Al$_2$Zn$_{15}$Sc$_2$ in R$\bar{3}$m, no. 166 by r2SCAN → Fermi-level density of states 0.19 per eV per atom